When a Zr–Ti defect pair (Zr_Al–Ti_Al) in wurtzite AlN (P6₃mc) (charge +1, spin 1/2, about Cs symmetry, nucleus: Al with 4 N at 1.87 to 1.90 Å, 2.96 Å from the atom with the most spin, mean of 2 alike) is calculated with PBEsol on HSE06 geometries, the ²⁷Al nuclear quadrupole coupling constant (NQCC) is 3.92 MHz and the net unpaired spin inside the atomic Voronoi polyhedron is 0.003 electrons.

We ran r2SCAN on HSE06 geometries on C on Al's site next to Zn on Al's site in α-Al2O3 (R-3c) (charge -1, spin 1/2, about C1 symmetry, nucleus: Al with 6 O at 1.75 to 2.06 Å, 3.1 Å from the atom with the most spin) and found that its ²⁷Al nuclear quadrupole coupling constant (NQCC) is -7.64 MHz and its net unpaired spin inside the atomic Voronoi polyhedron is 0.010 electrons.